ring opening of adsorbed cyclo[CH(O)CHCHCHCH] to CHCHCHCH(CH)O* on Mo(111); RPBE//rev-vdW-DF2 (remark: not checked against measurements); surface reaction energy ΔE, each adsorbate in its own cell 0.21 eV
gas-phase dipolar dissociation e⁻ + LaF → La⁺ + F⁻ + e⁻; CCSD(T)//ωB97X-D3(BJ) (remark: not checked against measurements; an atom's spin-orbit lowering may be too small); thermodynamic threshold energy at 0 K 8.94 eV
nitrogen-on-oxygen substitutional defect in InGaZnO4 (amorphous), at an O site originally bonded to Ga at 1.92 Å, Zn at 2.00 Å, Ga at 2.11 Å, In at 2.25 Å; DD-PBE0 (remark: a learned potential made the glass; not checked against measurements, and a related check on crystals missed; a single hole may be bound too weakly; one site in one model); U_eff -0.26 eV
2H-molybdenum disulphide (P63/mmc), Cl_S-H_i pair, 2H polytype, at the measured lattice, charge 0, Cs symmetry, local vibrational mode: the 3rd highest of 5, a bend or wag of H across its bonds to Mo and Cl; r2SCAN meta-GGA; deuterium isotopic shift Δν in the harmonic approximation (D substituted for the defect H) -150.3 cm-1; H/D wavenumber ratio in the harmonic approximation on deuteration of the defect 1.303